Calculated properties

In2TeSe, 2D slab by PBEsol (remark: doubtful) => electron affinity 4.48 eV
Bi2Te3, 2D slab by HSE06 => electron affinity 4.48 eV
WS2, 2D slab by PBE => electron affinity 3.91 eV
TiSSe, 2D slab, constrained to the ZrSSe lattice by PBEsol => electron affinity 5.61 eV
InGaS2, 2D slab by HSE06 => electron affinity 4.11 eV
Hf2TiSnS8, 2D slab, in-plane uniaxial ε = +1.5%, ⊥ shortest lattice translation by HSEsol => electron affinity 5.56 eV
MoW3Se8, 2D slab, strained +1% along both in-plane axes by HSE06@PBE => electron affinity 3.51 eV
W2Se3S, 2D slab, uniaxial strain of +3% parallel to the shortest primitive vector by WC => electron affinity 3.97 eV
CuTe2Br, 2D slab by LAK => electron affinity 4.00 eV
TlI, sheet, +1.5% biaxial strain in its plane by PBE => electron affinity 2.65 eV
Ba3SnO4, 2D slab by PW91 (remark: doubtful) => electron affinity 2.54 eV
PbZrBr6, 2D slab, strained -1.5% along both in-plane axes by rSCAN => electron affinity 4.27 eV
CdBi2Se4, 2D slab by revPBE+D3 => electron affinity 4.91 eV
GaAsP2, 2D slab, uniaxial strain of -0.75% parallel to the shortest primitive vector by HSE06@PBE (remark: doubtful) => electron affinity 4.84 eV
In3Al2GaSe6, 2D slab by HSE06@PBE (remark: doubtful) => electron affinity 4.23 eV
HgZnBr4, 2D slab, constrained to the CdZnBr4 lattice by PBEsol => electron affinity 4.60 eV